Computed values

| Compound | Symmetry | System | Method | Remark | Result |
|---|---|---|---|---|---|
| Rh4Cu(01-15) slab | R-3m | - | DFT-r2SCAN | - | electron work function 5.07 eV |
| Zn3Se2S | Cc | - | strained cells' levels (r2SCAN, without spin-orbit coupling) | - | deformation potential constant for holes 2.1 eV |
| ZnIn2SnO6 | R3 | - | DFT-HSE06 | - | V/N 12.0 Å³/atom |
| KCu2VSe4 | Ama2 | - | an optimally tuned hybrid with spin-orbit coupling | - | calculated energy gap 1.98 eV |
| merenskyite (PdTe2) | - | - | DFT-r2SCAN | - | transport spin polarisation Pt (negative for minority spin) 0.00 %; ħω_p (minimum over directions) 5.38 eV; largest principal plasma frequency 5.87 eV; product of bulk resistivity and electron mean free path 13.1 10⁻¹⁶ Ω m²; resistivity × electron MFP, best axis 12.6 10⁻¹⁶ Ω m²; ρλ along the worst axis 14.2 10⁻¹⁶ Ω m² |
| La3Pd4Ge4(105) slab | Immm | - | DFT-r2SCAN | - | E_surf 1.11 J/m2 |
| TlMgSbO4·6H2O | Pmn21 | - | an optimally tuned hybrid (PBE-based, with a spin-orbit correction) | - | calculated Eg^dir − Eg (optimally tuned hybrid) 0.00 eV |
| ZnAlAsS | R3m | - | DFT-r2SCAN | - | V/N 21.2 Å³/atom |
| glaserite-type K3ScV2O8 | - | - | DFT-PBEsol | - | electronic part of the relative permittivity (εel) 3.62; frequency of the softest optical mode at the Brillouin-zone center 41 cm⁻¹; max. Gamma-point phonon frequency (incl. LO/TO splitting) 995 cm⁻¹; wavenumber span over which the real part of the dielectric function ε1 is negative, within 770 to 1250 cm⁻¹ 50.1 cm⁻¹ |
| Cs2HgBr4 | P21/c | - | DFT-r2SCAN | - | enthalpy of formation -1.45 eV per atom |
| Ni3ZnSi2 | P1 | - | DFT-r2SCAN | - | enthalpy of formation -0.43 eV per atom |
| MgRuO4 | P2/c | - | DFT-r2SCAN | - | incompressibility 146 GPa |
| Sc2O2Se | P63/mmc | - | DFT-r2SCAN | - | aa component of the lattice thermal conductivity tensor at room temperature (BTE with r2SCAN force constants) 13.48 W m-1 K-1; lattice contribution to the thermal conductivity along b at room temperature (Boltzmann transport, r2SCAN meta-GGA) 13.48 W m-1 K-1; c-axis lattice thermal conductivity at room temperature from the Boltzmann transport equation with r2SCAN 12.74 W m-1 K-1; phonon mean free path at 50% cumulative lattice thermal conductivity at room temperature (BTE, r2SCAN) 26.3 nm; r2SCAN-BTE orientationally averaged lattice thermal conductivity at room temperature in the isotopically pure limit 13.66 W m-1 K-1; four-phonon contribution to the total scattering rate of heat-carrying phonons at room temperature (BTE, r2SCAN) 4.1 % |
| SrGa2As2 | P2/m | temperature: 300, bands: hse06, carriers: electrons, doping: 18 | AMSET without the carriers' screening of phonons (r2SCAN's bands fitted to HSE06's, with spin-orbit coupling) | - | electron mobility at room temperature (AMSET) 651 cm² V⁻¹ s⁻¹; μe (AMSET, 300 K, second-best axis) 675 cm² V⁻¹ s⁻¹; relative contribution of polar optical phonons to electron scattering in the pure crystal at room temperature 97 %; intrinsic electron–polar-phonon scattering rate at room temperature 17.0 per ps; carrier mobility at room temperature for n-type doping of 10¹⁸ cm⁻³, calculated with AMSET 488 cm² V⁻¹ s⁻¹; AMSET electrical conductivity at room temperature and an electron concentration of 10¹⁸ cm⁻³ 78 S/cm |
| Sc3Ni4Ge4 | Immm | - | r2SCAN+rVV10 | - | enthalpy of formation -0.78 eV per atom |
| CdTi(BO3)2 | R-3 | - | r2SCAN with independent particles and HSE06's gap, at 589 nm | - | birefringence at 589 nm (if below the direct band gap) 0.106; refractive index n at 589 nm (below the direct band gap) 2.02 |
| Li3RuO4 | P2/c | - | DFT-r2SCAN | - | G 65 GPa; Young's modulus 160 GPa |
| K2SnS3 | P-1 | - | DFT-HSE06 | - | calculated energy gap 3.37 eV |
| TaVC | P2/m | - | r2SCAN+rVV10 | - | G 142 GPa; Young's modulus 359 GPa |
| BaLaCuTe3 | Cmcm | (011) surface | DFT-r2SCAN | - | E_surf 0.37 J/m2 |
| AgHg2GaSe4 | I-42m | - | DFT-HSE06 | - | net magnetization 0.00 μ_B/atom |
| ordered Bi2Te1.5S1.5 | R3m | - | strained cells' stresses (r2SCAN+rVV10) | - | P-wave modulus (AMSET input) 58 GPa |
| Pd2MnSn | Fm-3m | - | r2SCAN, for the best-conducting or the mean polarisation | above a zero of ε1 at 2.28 eV that is too damped to count | lowest plasmon resonance energy (max-conductivity or avg. polarization) 12.72 eV |
| BaLaGaO4 | P212121 | - | Boltzmann equation in r2SCAN | - | coherence fraction κC/(κP + κC) at room temperature from r2SCAN BTE calculations 21.00 %; ratio of maximum to minimum directional lattice thermal conductivity at room temperature from the Boltzmann transport equation with the r2SCAN functional 1.05; 300 K lattice thermal conductivity (LTC) in the lowest-κ direction from r2SCAN Boltzmann transport calculations 1.98 W m-1 K-1; mean relative phonon linewidth at room temperature (r2SCAN) 3.2 %; lattice thermal conductivity (κxx + κyy + κzz)/3 at room temperature (r2SCAN, BTE) 2.04 W m-1 K-1 |